DFT results

Within r2SCAN+rVV10, RbGaGe (space group P4/nmm) is found to have an average surface energy of the equilibrium crystal shape of 0.28 J/m^2, a dominant facet family's share of the equilibrium crystal shape (ECS) area of 60 %, a particle flatness (Wulff model) of 2.96, a degree of elongation of the equilibrium particle shape of 1, an ECS sphericity of 0.74 and a formation energy of a 5 nm nanoparticle of -0.127 eV per atom.